crystal & symmetry & theory & average atomic basin volume of silver from Bader analysis [Å³] & average atomic basin volume of nickel from Bader analysis [Å³] & average atomic basin volume of cobalt from Bader analysis [Å³] & average atomic basin volume of oxygen from Bader analysis [Å³] \\
\hline
AgNiCo3O8 & C2/m & r²SCAN+U & 18.3 & 7.5 & 6.8 & 12.5 \\